Simulation summary

According to HSE06-D3(BJ)//r²SCAN+rVV10, the reaction Si-H* + TaCl5 → Si-TaCl4* + HCl (ligand exchange on a hydrogen-ended surface) on Si(100)-(2×1), with one H on each dimer atom (1.18 nm² cell) (remark: not checked against measurements) has an adsorption energy before reaction (negative if bound) of -1.00 eV, a reaction energy (from the separated reactants to the separated products) of 0.16 eV, a reaction energy (from the separated reactants to the adsorbed products, before desorption) of 0.01 eV and a desorption energy of the gaseous product of 0.15 eV.